Simulation summary

KVTeO5 (P21/c) | r2SCAN shifted to the HSE06 gap | index of refraction at 589 nm almost perpendicular to the ab-plane 1.98 | refractive index nb at 589 nm 1.98 | refractive index n at 6° from [100] (λ = 589 nm) 2.10
HfVGe (P4/nmm) | r2SCAN | slope of ln(magnetic moment) vs. ln(volume) 11.9 | B 145 GPa
AgMgGaSe3 (Cm) | r2SCAN+rVV10 | bandgap pressure coefficient αP 49.9 meV/GPa | calculated volume deformation potential of the band gap aV -2.77 eV | calculated hydrostatic deformation potential of the lowest direct gap (dE/d ln V) -2.91 eV | B 55.6 GPa
LiMn(AsO4)(CO3) (P21) | r2SCAN+U | magnitude of the Mn quadrupole coupling constant 7.04 MHz | highest nuclear quadrupole resonance frequency of manganese 2.06 MHz | principal component of the electric field gradient at the carbon site 2.63 ×10²¹ V/m² | EFG asymmetry parameter η at the C site 0.69 | principal component of the electric field gradient at the arsenic site -2.46 ×10²¹ V/m² | EFG asymmetry parameter η at the As site 0.62
KIrAsO6 (P312) | r2SCAN | calculated band gap 0.38 eV
C40H24S2 (P-1) | r2SCAN+rVV10 | C–H nearest-neighbor distance 1.08 Å | shortest C–C bond length 1.37 Å | C–S nearest-neighbor distance 1.71 Å
Cs2WCl4F2 (C2/m) | r2SCAN+U+rVV10 | magnetic moment 0.00 Bohr magnetons per atom
KAg2Sb2 (C2/m) | r2SCAN+rVV10 | unscreened free-carrier plasma energy ħω_p 3.77 eV | minimum unscreened plasma energy over polarizations 3.20 eV | first (lowest) plasmon energy 11.18 eV | fraction of incident sunlight absorbed by an opaque specimen 59 % | visible light transmittance of a 10 nm film 32 % | width of the hyperbolic frequency range 0.00 eV